First-principles data

* C11b NbSi₂ (#139): DFT (r2SCAN) density of states N(E) averaged over approximately EF ± 0.2 eV 0.292 states/eV per atom